compound	symmetry	case	theory	V/N [Å³ per atom]
Nb2W2Se7Te	Pm	+3% (001) biaxial strain	r2SCAN+D3(BJ)	22.9